Simulation summary

CH3CHNHCH3/Ru(0001) by RPBE//rev-vdW-DF2 (remark: the same calculation in rev-vdW-DF2 missed its lab check) → reaction energy to form it from the gases CH4, NH3 and H2 3.01 eV
Al(CH3) adsorbed on Mo(110) by rev-vdW-DF2 (remark: this method missed its lab check) → ΔEf (vs. Al(s), CH4(g), H2(g)) -0.63 eV
nitrogen substituting for oxygen in amorphous InGaZnO4, O site, pre-defect bonds 1.84/1.88 Å to Ga and 2.03 Å to Zn, EF = EC, vs. ½N2 and ½O2 by DFT (r2SCAN) (remark: a learned potential made the glass; not checked against measurements, and a related check on crystals missed; one site in one model) → formation energy of the defect in the +1 charge state 5.54 eV, formation energy of the defect in the -1 charge state 4.12 eV